DFT results

Crystal  Space group  System  Functional  Surface formation energy [J/m^2]
Ca$_{2}$RhAl$_{3}$  P6$_{3}$/mmc  (10-10) surface, 4.8 Å thick film  PBEsol  1.02